DFT results

With hybrid DFT (HSE06), we obtain for Ruddlesden–Popper O10Sr4Ti3 a V/N of 12.5 Å3/atom.
With r²SCAN+rVV10, we obtain for Cl3Lu (P6_3/mmc) a V/N of 30.7 Å3/atom.